Within HSE06 hybrid DFT, Li7ScHf2N6 (P-31m) is found to have a calculated minimum direct energy gap of 3.64 eV and a calculated band gap including spin-orbit coupling of 2.72 eV. BiSbSe3 (P21/c) was studied in HSE06 hybrid DFT, where its calculated energy band gap equals 1.3 eV. Within r2SCAN+rVV10, Ba3CaS4 (Cmmm) is found to have a magnetic moment per atom of 0.0 μB/atom. LiBaLaMoO6 (R3) was studied in r2SCAN meta-GGA, where its calculated energy band gap equals 2.8 eV. RbLaSi2Te2O12 (P312) was studied in r2SCAN+rVV10, where its formation energy equals -2.3 eV atom⁻¹. Within r2SCAN+rVV10, NaLiLa6Co4Zn2B4 (P4mm) is found to have a modulus of rigidity of 30 GPa and a Young's modulus of 73 GPa. M'-YTaO4 (P2/c) was studied in r2SCAN meta-GGA, where its density equals 7.53 g cm⁻³, its energy above the convex hull of competing phases equals -67 meV per atom and its cohesion energy equals 7.47 eV atom⁻¹. Experiment gives YTaO4 (M' monoclinic, P2/c) a density of 7.55 g/cm³ (lightly doped phosphor). CaY2O4 (Fd-3m) was studied in r2SCAN meta-GGA, where its hole polaron level depth (ε_pol − E_VBM) equals 1.36 eV and its energy gain upon hole self-trapping equals 0.48 eV. BiAl2SbO6 (P4/m) was studied in r2SCAN meta-GGA, where its V/N equals 13 Å³ per atom. Within r2SCAN meta-GGA, SiC(100) (P42/mnm) is found to have a surface energy σ of 1.9 J/m². Measurements on SiC (hexagonal, P63mc) find a mean surface energy of 3 J/m². Within HSE06 hybrid DFT, NiHfF7 (P2/c) is found to have a calculated energy band gap of 3.2 eV. Within r2SCAN meta-GGA, (NH4)3MgZn4In2F15 (C2) is found to have a V/N of 9 Å³ per atom. Within HSE06 without dispersion (on r2SCAN+rVV10's structures), K2Sc9Te10 (P-3m1) (scheme: MBD-FI, parts: layers) is found to have an exfoliation energy per unit area from dispersion-uncorrected HSE06 of 30.4 meV Å⁻². Ca6PtGa2(11-20) (P-62m) was studied in r2SCAN meta-GGA, where its surface energy σ equals 0.6 J/m². NiCrO4(011) (Cmcm) was studied in HSE06, as a correction to r2SCAN+rVV10, where its HSE06 ionization potential equals 8.62 eV. Ba3Pd2(0001) (P63/mmc) was studied in DFT (PBEsol), where its E_vac − EF equals 2.0 eV. Within r2SCAN meta-GGA, Ba5SrMg2Si4O16 (C2) is found to have an electronic contribution to the dielectric constant from r2SCAN of 3.22. Within HSE06 hybrid DFT, Ni2SnBr6 (P-31c) is found to have a calculated minimum direct energy gap of 2.58 eV. PbB2O4(120) (Ama2) was studied in r2SCAN meta-GGA, where its surface energy σ equals 0.5 J/m². Within r2SCAN meta-GGA, Mg2Fe3Ni9P7 (P-6) is found to have a formation energy of -0.5 eV atom⁻¹. Within r2SCAN meta-GGA, Ca4Al2Si2O11 (C2) is found to have a calculated minimum direct energy gap of 5.58 eV. Fe2CoPt (P4/mmm) was studied in r2SCAN meta-GGA, where its formation energy equals -0.2 eV atom⁻¹. Within HSE06 hybrid DFT, ZnInO(BO3) (Pnma) is found to have a calculated energy band gap of 3.8 eV. Within r2SCAN meta-GGA, Mn2FeCo3Si2 (R3m) is found to have a modulus of rigidity of 122 GPa and a Young's modulus of 301 GPa.